DFT results

Ge2PdRh (Pmn21, orthorhombic); DFT-r2SCAN; first-neighbor distance r(Pd–Ge): 2.44 Å; first-neighbor distance r(Rh–Ge): 2.49 Å